compound & space group & functional & result \\
\hline
TaCr2B4 & Immm & r2SCAN meta-GGA & elastic tensor component C11 586 GPa; elastic tensor component C12 140 GPa; elastic tensor component C13 90.1 GPa; elastic tensor component C22 415 GPa; elastic tensor component C23 121 GPa; elastic tensor component C33 493 GPa \\
Ba6OSe3S2 & C2/m & r2SCAN+rVV10 & elastic tensor component C46 -3.5 GPa \\